First-principles data

- gaseous MoO2Cl2(NHMe2), name: dichloro(dimethylamine)dioxomolybdenum: G0W0@ωB97X-D3(BJ)//ωB97X-D3(BJ) (remark: not checked against measurements) IE of occupied level 13, numbered from the top with degenerate levels merged 14.9 eV, IE of occupied level 14, numbered from the top with degenerate levels merged 15.0 eV, IE of occupied level 15, numbered from the top with degenerate levels merged 16.5 eV, IE of occupied level 16, numbered from the top with degenerate levels merged 17.2 eV, IE of occupied level 17, numbered from the top with degenerate levels merged 18.3 eV, IE of occupied level 18, numbered from the top with degenerate levels merged 22.4 eV
- gaseous Ni(CO)2(PF3), name: dicarbonyl(trifluorophosphine)nickel: G0W0@ωB97X-D3(BJ)//ωB97X-D3(BJ) (remark: not checked against measurements) IE of occupied level 13, numbered from the top with degenerate levels merged 19.5 eV, IE of occupied level 14, numbered from the top with degenerate levels merged 22.6 eV, IE of occupied level 15, numbered from the top with degenerate levels merged 35.2 eV, IE of occupied level 16, numbered from the top with degenerate levels merged 38.3 eV, IE of occupied level 17, numbered from the top with degenerate levels merged 39.8 eV
- gaseous Co(SiCl3)(CO), name: carbonyl(trichlorosilyl)cobalt: G0W0@ωB97X-D3(BJ)//ωB97X-D3(BJ) (remark: not checked against measurements) IE of occupied level 13, numbered from the top with degenerate levels merged 13.7 eV, IE of occupied level 14, numbered from the top with degenerate levels merged 16.6 eV, IE of occupied level 15, numbered from the top with degenerate levels merged 16.7 eV, IE of occupied level 16, numbered from the top with degenerate levels merged 17.1 eV, IE of occupied level 17, numbered from the top with degenerate levels merged 17.3 eV, IE of occupied level 18, numbered from the top with degenerate levels merged 17.7 eV
- gaseous MoCp2Cl2, name: dichlorobis(cyclopentadienyl)molybdenum: G0W0@ωB97X-D3(BJ)//ωB97X-D3(BJ) (remark: not checked against measurements) IE of occupied level 13, numbered from the top with degenerate levels merged 14.0 eV, IE of occupied level 14, numbered from the top with degenerate levels merged 14.6 eV, IE of occupied level 15, numbered from the top with degenerate levels merged 14.7 eV, IE of occupied level 16, numbered from the top with degenerate levels merged 18.3 eV, IE of occupied level 17, numbered from the top with degenerate levels merged 18.6 eV, IE of occupied level 18, numbered from the top with degenerate levels merged 19.1 eV
- gaseous MnOF2, name: difluorooxomanganese: G0W0@ωB97X-D3(BJ)//ωB97X-D3(BJ) (remark: not checked against measurements) IE of occupied level 13, numbered from the top with degenerate levels merged 17.3 eV, IE of occupied level 14, numbered from the top with degenerate levels merged 30.2 eV, IE of occupied level 15, numbered from the top with degenerate levels merged 36.4 eV
- gaseous PO(OH)2, name: dihydroxooxophosphorus: G0W0@ωB97X-D3(BJ)//ωB97X-D3(BJ) (remark: not checked against measurements) IE of occupied level 13, numbered from the top with degenerate levels merged 30.4 eV, IE of occupied level 14, numbered from the top with degenerate levels merged 32.9 eV, IE of occupied level 15, numbered from the top with degenerate levels merged 34.0 eV
- gaseous SnMe(OMe)2, name: dimethoxo(methyl)tin: G0W0@ωB97X-D3(BJ)//ωB97X-D3(BJ) (remark: not checked against measurements) IE of occupied level 13, numbered from the top with degenerate levels merged 15.4 eV, IE of occupied level 14, numbered from the top with degenerate levels merged 16.6 eV, IE of occupied level 15, numbered from the top with degenerate levels merged 21.7 eV, IE of occupied level 16, numbered from the top with degenerate levels merged 22.6 eV, IE of occupied level 17, numbered from the top with degenerate levels merged 29.8 eV, IE of occupied level 18, numbered from the top with degenerate levels merged 30.1 eV
- gaseous PhOMe, name: anisole: G0W0@ωB97X-D3(BJ)//ωB97X-D3(BJ) IE of occupied level 13, numbered from the top with degenerate levels merged 19.8 eV
- gaseous SiMe2(OMe)2, name: dimethoxydimethylsilane: G0W0@ωB97X-D3(BJ)//ωB97X-D3(BJ) IE of occupied level 13, numbered from the top with degenerate levels merged 17.5 eV
- gaseous Co(EtCp)H, name: (ethylcyclopentadienyl)hydridocobalt: G0W0@ωB97X-D3(BJ)//ωB97X-D3(BJ) (remark: not checked against measurements) IE of occupied level 13, numbered from the top with degenerate levels merged 12.7 eV, IE of occupied level 14, numbered from the top with degenerate levels merged 12.8 eV, IE of occupied level 15, numbered from the top with degenerate levels merged 13.0 eV, IE of occupied level 16, numbered from the top with degenerate levels merged 13.1 eV, IE of occupied level 17, numbered from the top with degenerate levels merged 13.2 eV, IE of occupied level 18, numbered from the top with degenerate levels merged 13.4 eV
- gaseous OSiMe3, name: trimethylsiloxyl radical: G0W0@ωB97X-D3(BJ)//ωB97X-D3(BJ) (remark: not checked against measurements) IE of occupied level 13, numbered from the top with degenerate levels merged 14.9 eV, IE of occupied level 14, numbered from the top with degenerate levels merged 15.0 eV, IE of occupied level 15, numbered from the top with degenerate levels merged 16.1 eV, IE of occupied level 16, numbered from the top with degenerate levels merged 22.4 eV, IE of occupied level 17, numbered from the top with degenerate levels merged 23.2 eV, IE of occupied level 18, numbered from the top with degenerate levels merged 28.5 eV
- gaseous GeMe3(NHtBu), name: (tert-butylamino)trimethylgermane: G0W0@ωB97X-D3(BJ)//ωB97X-D3(BJ) IE of occupied level 13, numbered from the top with degenerate levels merged 18.3 eV
- gaseous RhCp(C2H4), name: (cyclopentadienyl)(ethylene)rhodium: G0W0@ωB97X-D3(BJ)//ωB97X-D3(BJ) (remark: not checked against measurements) IE of occupied level 13, numbered from the top with degenerate levels merged 17.7 eV, IE of occupied level 14, numbered from the top with degenerate levels merged 18.1 eV, IE of occupied level 15, numbered from the top with degenerate levels merged 18.8 eV, IE of occupied level 16, numbered from the top with degenerate levels merged 22.7 eV, IE of occupied level 17, numbered from the top with degenerate levels merged 23.4 eV, IE of occupied level 18, numbered from the top with degenerate levels merged 27.0 eV
- gaseous ZrCl4(OH2), name: aquatetrachlorozirconium: G0W0@ωB97X-D3(BJ)//ωB97X-D3(BJ) (remark: not checked against measurements) IE of occupied level 13, numbered from the top with degenerate levels merged 34.6 eV, IE of occupied level 14, numbered from the top with degenerate levels merged 38.8 eV
- gaseous PtF5, name: platinum pentafluoride: G0W0@ωB97X-D3(BJ)//ωB97X-D3(BJ) (remark: not checked against measurements) IE of occupied level 13, numbered from the top with degenerate levels merged 19.4 eV, IE of occupied level 14, numbered from the top with degenerate levels merged 19.5 eV, IE of occupied level 15, numbered from the top with degenerate levels merged 19.8 eV, IE of occupied level 16, numbered from the top with degenerate levels merged 36.9 eV, IE of occupied level 17, numbered from the top with degenerate levels merged 37.8 eV
- gaseous Ir(C4H6), name: (butadiene)iridium: G0W0@ωB97X-D3(BJ)//ωB97X-D3(BJ) (remark: not checked against measurements) IE of occupied level 13, numbered from the top with degenerate levels merged 14.2 eV, IE of occupied level 14, numbered from the top with degenerate levels merged 15.4 eV, IE of occupied level 15, numbered from the top with degenerate levels merged 17.2 eV, IE of occupied level 16, numbered from the top with degenerate levels merged 18.0 eV, IE of occupied level 17, numbered from the top with degenerate levels merged 21.1 eV, IE of occupied level 18, numbered from the top with degenerate levels merged 23.1 eV
- gaseous CrCp(CO)(NO), name: carbonyl(cyclopentadienyl)(nitrosyl)chromium: G0W0@ωB97X-D3(BJ)//ωB97X-D3(BJ) (remark: not checked against measurements; spin-contaminated) IE of occupied level 13, numbered from the top with degenerate levels merged 14.9 eV, IE of occupied level 14, numbered from the top with degenerate levels merged 15.2 eV, IE of occupied level 15, numbered from the top with degenerate levels merged 15.5 eV, IE of occupied level 16, numbered from the top with degenerate levels merged 16.0 eV, IE of occupied level 17, numbered from the top with degenerate levels merged 16.4 eV, IE of occupied level 18, numbered from the top with degenerate levels merged 17.9 eV
- gaseous Ru(allyl)Cl(CO)3, name: (allyl)tricarbonylchlororuthenium: G0W0@ωB97X-D3(BJ)//ωB97X-D3(BJ) (remark: not checked against measurements) IE of occupied level 13, numbered from the top with degenerate levels merged 17.1 eV, IE of occupied level 14, numbered from the top with degenerate levels merged 19.1 eV, IE of occupied level 15, numbered from the top with degenerate levels merged 19.5 eV, IE of occupied level 16, numbered from the top with degenerate levels merged 19.5 eV, IE of occupied level 17, numbered from the top with degenerate levels merged 22.4 eV, IE of occupied level 18, numbered from the top with degenerate levels merged 22.9 eV